Simulation summary

r2SCAN predicts that grain boundary diffusion of Cl along the Σ3(112)[1-10] symmetric tilt boundary of fcc Ir (remark: this method missed its lab check) has a migration barrier of the pair of substitutional Cl and a vacancy on Ir sites (along [1-10]) of 2.15 eV, a migration barrier of the pair of substitutional Cl and a vacancy on Ir sites (along [11-1]) of 2.26 eV, a migration barrier of the Cl interstitial or interstitialcy (along [1-10]) of 1.11 eV and a migration barrier of the Cl interstitial or interstitialcy (along [11-1]) of 3.03 eV.
r2SCAN ΔSCF gives an In atom (with a share of the trapped electrons; neighbours O at 2.13, 2.16, 2.16 and 2.17 Å; nearest metal In at 3.06 Å; 2.77 Å from the defect) at interstitial H (charge -1; as a hydroxyl; nearest metals Ga at 2.4 Å, In at 2.8 Å, Ga at 2.9 Å, Ga at 3.1 Å and Ga at 3.4 Å) in a-In-Ga-O (cation ratio In:Ga = 1:2) (remark: not checked against measurements; a learned potential made the glass; metals trap two of the electrons, and in HSE06 such forms are almost never as stable as charge +1; without the cell's charged background, about 0.2 eV higher per unit of positive charge) a core-level In 3d binding-energy shift (relative to its element's mean in the defect-free film) of -0.05 eV.
r2SCAN on HSE06 geometries predicts that a pair made of the Cu interstitial and Al-site Ca in α-Al2O3 (charge +1, spin 1/2, about C1 symmetry, nucleus: O with 1 Cu at 1.86 Å, 3 Al at 1.87 to 2.08 Å and 1 Ca at 2.31 Å, 1.86 Å from the atom with the most spin) (remark: in a test radical the isotropic part was over 25% off the all-electron value) has an isotropic ¹⁷O hyperfine coupling a of -41.7 MHz and an axial ¹⁷O hyperfine coupling b (A∥ = a + 2b) of -23.0 MHz.
HSE06 (partly with r2SCAN force constants) + T-matrix predicts that In-site K in bixbyite In2O3 (In site with S6 symmetry, charge state -2) (remark: not checked against measurements; the defect's scattering is probably a little low; a charged defect's resonance can depend on the cell's size) has a lowest resonant phonon-scattering frequency (sharp or broad, from the scattering phase shifts) of 2.4 THz.
r2SCAN gives an O atom (bonded to 2 In and 1 Ga; 3.97 Å from the defect) at an O vacancy (charge 0; the missing O was bonded to 2 In and 2 Ga; nearest metals In at 1.9 Å, Ga at 1.9 Å, Ga at 2.4 Å, In at 2.4 Å and In at 3.6 Å) in amorphous oxide with a metal composition of In:Ga:Zn = 2:3:1 (remark: not checked against measurements; a learned potential made the glass; with the core hole its sign may differ) an initial-state O 1s binding-energy shift (relative to its element's mean in the defect-free film) of 0.14 eV and an initial-state O 1s binding-energy shift (relative to the same atom without the defect) of 0.11 eV.
HSE06 ΔSCF on r2SCAN+rVV10 geometries gives an N atom (in C6H14N; bonded to 2 C, and to In of the surface) of the adsorbed product of the step SiH3(NiPr2) → SiH3* + NiPr2* on pristine InAs(110) (θ = 0.64 nm⁻²) (remark: its lab check passed, but had no case like this; the product may have lower forms) a core-level N 1s binding energy (from the vacuum level of the adsorbate-free surface, calibrated to one measured line) of 401.21 eV.
rev-vdW-DF2 gives BP atop Se-W-S (bottom to top) WSSe, AbA Ba stacking (site order bottom to top, uppercase = anion, coherently strained layers) (remark: not checked against measurements) an electrostatic potential step (vacuum above minus below) of -640.9 mV, an interlayer shear mode of rigid layers of 12.1 cm-1 and an interlayer breathing mode of rigid layers of 52.8 cm-1.
RPBE on rescaled rev-vdW-DF2 geometries predicts that Al at one N site 4.3 Å deep in the TiN(100) slab (remark: the same calculation in rev-vdW-DF2 missed its lab check on pure metals; run without spin, though it may be magnetic) has a substitution energy (Al taken from solid Al, N returned to gaseous NH3 minus 3/2 H2) of 7.27 eV.
rev-vdW-DF2 predicts that the band of the Si-H stretch of SiH bonded to three Si (3 modes per cell) at the reacting site after the step Si-H* + Hf(OMe)4 → Si-Hf(OMe)3* + MeOH on (2×1)-reconstructed Si(100) surface with each dimer atom capped by a single H (1.2 nm² surface cell) (remark: the product may have lower forms) has a harmonic wavenumber (intensity-weighted mean) of 2057 cm-1.
HSE06 on r2SCAN geometries predicts that an O atom (bonded to 2 In and 1 Zn; 3.60 Å from the defect) at two interstitial H from a split H2 (charge 0; as one H on metal and a hydroxyl; the metals nearest to either H are In at 1.9 Å, Zn at 2.4 Å, Zn at 2.4 Å, Zn at 2.5 Å and Zn at 2.5 Å) in amorphous oxide with a metal composition of In:Ga:Zn = 2:1:2 (remark: such values missed their lab check; a learned potential made the glass) has a quadrupole coupling C_Q of ¹⁷O of 5.02 MHz.
r2SCAN gives an In atom (bonded to 4 O and 1 H; to 5 O without the defect; 1.92 Å from the defect) at interstitial H (charge -1; as H on metal; nearest metals Ga at 1.8 Å, In at 1.9 Å, Ga at 2.8 Å, Ga at 3.0 Å and Zn at 3.2 Å) in amorphous oxide with a metal composition of In:Ga:Zn = 1:4:1 (remark: not checked against measurements; a learned potential made the glass; usually not the lowest form at this charge; without the cell's charged background, about 0.2 eV higher per unit of positive charge; with the core hole its sign may differ) an initial-state In 1s binding-energy shift (relative to its element's mean in the defect-free film) of -0.36 eV and an initial-state In 1s binding-energy shift (relative to the same atom without the defect) of 0.00 eV.
r2SCAN gives C on Al's site in wurtzite AlN (P63mc) (charge 0, Cs symmetry, atom: the defect's C, with 3 N as neighbours) an on-site force constant (stiffest axis, with all other atoms held) of 31.5 eV/Å², an on-site force constant (middle axis, with all other atoms held) of 30.4 eV/Å² and an on-site force constant (softest axis, with all other atoms held) of 3.00 eV/Å².
r2SCAN molecular dynamics gives one impact of a neutral 50 eV Ar atom on clean (-111) surface of monoclinic HfO2 (incident 30° off normal, on a line 1.97 Å from O 1.0 Å below the top and 0.48 Å from Hf 1.5 Å below the top, slab at 0 K, depth measured down from the highest host atom, negative above it) (remark: one trajectory, not a mean) a gain in potential energy (at 362.6 fs) of 9.41 eV.
LAK on r2SCAN geometries predicts that a Ga atom (bonded to 4 O; 3.40 Å from the defect) at an O vacancy holding one H (charge -1; as H on metal; the missing O was bonded to 1 In and 2 Ga; nearest metals Ga at 1.6 Å, In at 1.7 Å, Ga at 2.2 Å, Ga at 3.3 Å and In at 3.4 Å) in a-In-Ga-O (cation ratio In:Ga = 1:5) (remark: such values missed their lab check; a learned potential made the glass; metals trap two of the electrons, and in HSE06 such forms are almost never as stable as charge +1; includes a lasting rearrangement of the glass) has a quadrupole coupling C_Q of ⁷¹Ga of 13.6 MHz.
optB88-vdW//rev-vdW-DF2 gives scission of Si3H8* into SiH3SiH2* and SiH3* on Si-terminated TiSi2 (111) in the C54 structure, precovered with 5.9 I atoms per nm² (supercell area of 1.36 nm²) (remark: the same calculation in rev-vdW-DF2 missed its lab check on clean surfaces' barriers; the layer has a lower arrangement that the search missed; the layer rearranges into a higher form than its reference, and a lower one may exist; it binds differently on the clean surface) an energy of the transition state less that on the clean surface, both relative to the gas of 1.29 eV.
HISS predicts that Cr on Si's site in Si2N2O (Cmc21) (net spin 1 μB at charge +1 and 2 μB at charge 0) (remark: such values missed their lab check) has a relaxation energy (charge +1, from the geometry of charge 0) of 0.85 eV, a Huang Rhys factor (charge +1, from the geometry of charge 0) of 12, an effective phonon energy (charge +1, along the +1/0 configuration coordinate) of 62 meV, a relaxation energy (charge 0, from the geometry of charge +1) of 0.94 eV, a Huang Rhys factor (charge 0, from the geometry of charge +1) of 13 and an effective phonon energy (charge 0, along the +1/0 configuration coordinate) of 64 meV.